{"compound": "Al4LaNi", "space_group": "Pmma", "method": "r2SCAN meta-GGA", "principal EFG component Vzz at the La site [×10²¹ V/m²]": 7.17, "quadrupole asymmetry parameter for lanthanum": 0.30, "absolute value of the nuclear quadrupole coupling constant of lanthanum [MHz]": 35.7, "position of the highest-frequency peak in the lanthanum NQR spectrum [MHz]": 7.59, "principal EFG component Vzz at the Ni site [×10²¹ V/m²]": 1.87, "quadrupole asymmetry parameter for nickel": 0.13}
{"compound": "AlCo2Fe2GaNi2", "space_group": "P-4m2", "method": "r2SCAN meta-GGA", "principal EFG component Vzz at the Co site [×10²¹ V/m²]": -0.16, "quadrupole asymmetry parameter for cobalt": 0.01, "absolute value of the nuclear quadrupole coupling constant of cobalt [MHz]": 1.59, "position of the highest-frequency peak in the cobalt NQR spectrum [MHz]": 0.340, "principal EFG component Vzz at the Ni site [×10²¹ V/m²]": 0.03, "principal EFG component Vzz at the Ga site [×10²¹ V/m²]": 0.19}
{"compound": "CCa2Mn2Si2", "space_group": "C2/m", "method": "r2SCAN meta-GGA", "principal EFG component Vzz at the Ca site [×10²¹ V/m²]": -0.63, "quadrupole asymmetry parameter for calcium": 0.94, "absolute value of the nuclear quadrupole coupling constant of calcium [MHz]": 0.617, "position of the highest-frequency peak in the calcium NQR spectrum [MHz]": 0.120, "principal EFG component Vzz at the Mn site [×10²¹ V/m²]": 2.03, "quadrupole asymmetry parameter for manganese": 0.45}
{"compound": "CdRb2S4Si", "space_group": "Fddd", "method": "r2SCAN+rVV10", "principal EFG component Vzz at the Rb site [×10²¹ V/m²]": 5.31, "quadrupole asymmetry parameter for rubidium": 0.49, "absolute value of the nuclear quadrupole coupling constant of rubidium [MHz]": 17.1, "position of the highest-frequency peak in the rubidium NQR spectrum [MHz]": 8.90, "principal EFG component Vzz at the Cd site [×10²¹ V/m²]": -6.60, "quadrupole asymmetry parameter for cadmium": 0.33}
{"compound": "Cs4RbCa3Br12", "space_group": "Im-3m", "method": "r2SCAN+rVV10", "principal EFG component Vzz at the Cs site [×10²¹ V/m²]": 0.04, "quadrupole asymmetry parameter for cesium": 0.00, "absolute value of the nuclear quadrupole coupling constant of cesium [MHz]": 0.0037, "position of the highest-frequency peak in the cesium NQR spectrum [MHz]": 0.0008, "principal EFG component Vzz at the Rb site [×10²¹ V/m²]": 0.00, "principal EFG component Vzz at the Ca site [×10²¹ V/m²]": -3.27}
{"compound": "PdTmZn", "space_group": "P-62m", "method": "r2SCAN meta-GGA", "principal EFG component Vzz at the Zn site [×10²¹ V/m²]": -1.01, "quadrupole asymmetry parameter for zinc": 0.96, "absolute value of the nuclear quadrupole coupling constant of zinc [MHz]": 2.97, "position of the highest-frequency peak in the zinc NQR spectrum [MHz]": 0.790}
{"compound": "Co3RhZr4", "space_group": "R-3m", "method": "r2SCAN meta-GGA", "principal EFG component Vzz at the Rh site [×10²¹ V/m²]": -1.28, "quadrupole asymmetry parameter for rhodium": 0.00}
{"compound": "CoNi3Si2", "space_group": "Ibam", "method": "r2SCAN meta-GGA", "principal EFG component Vzz at the Co site [×10²¹ V/m²]": 2.89, "quadrupole asymmetry parameter for cobalt": 0.69, "absolute value of the nuclear quadrupole coupling constant of cobalt [MHz]": 29.4, "position of the highest-frequency peak in the cobalt NQR spectrum [MHz]": 5.98, "principal EFG component Vzz at the Si site [×10²¹ V/m²]": -2.82, "quadrupole asymmetry parameter for silicon": 0.22}